Computed values

According to r2SCAN+rVV10, Cu(OH)F in P21 has a max. atomic moment of 0.67 μB and a ferromagnetic stabilization energy relative to the lowest competing magnetic order of -38 meV per magnetic atom.
According to r2SCAN+U, MgMn2TiO6 (magnesium manganese titanium oxide) in R3 has a max. atomic moment of 4.06 μB, a magnetic polarization J of 0.91 T and a ferromagnetic stabilization energy relative to the lowest competing magnetic order of 1.5 meV per magnetic atom.